DFT-LDA gives FeB-type manganese monoboride in Pnma (+1.5% biaxial strain in the (010) plane) a net magnetic moment μ of 0.88 μ_B/atom. Experimentally, unstrained MnB (Pnma) has a saturation moment per atom of 0.96 μB (extrapolated to 0 K).

r2SCAN meta-GGA gives AlZr5C6 in C2/m a mean atomic volume of 12.7 Å³/atom.